[HSE06 (relaxed in HSE06)] an O vacancy in amorphous In-Hf-Zn oxide (In:Hf:Zn = 3:1:2), Fermi level at the conduction band minimum, against ½O2 (remark: a learned potential made the glass; not checked against measurements; some of its traps are shallow in r2SCAN, and may ionise in a larger cell; at some sites another trap is over 1 eV lower): SD of E_form over sites (charge state 0) = 0.73 eV
[DFT-HSE06] substitutional chlorine impurity (Cl_O) in amorphous In-Ga-Zn-O of composition In:Ga:Zn = 3:1:1, Fermi level at the conduction band minimum, against ½Cl2 and ½O2 (remark: a learned potential made the glass; not checked against measurements; some sites trap no further electrons): SD of E_form over sites (charge state +1) = 0.71 eV
[DFT-HSE06] V_O defect in amorphous In-Mg oxide, In/Mg = 5/1, Fermi level at the conduction band minimum, against ½O2 (remark: a learned potential made the glass; not checked against measurements): SD of E_form over sites (charge state +2) = 0.75 eV
[DFT-r2SCAN] F dopant at the O site of amorphous Ga-Zn-O with cation ratio Ga:Zn = 1:1, Fermi level at the conduction band minimum, against ½F2 and ½O2 (remark: a learned potential made the glass; not checked against measurements): SD of E_form over sites (charge state +1) = 0.30 eV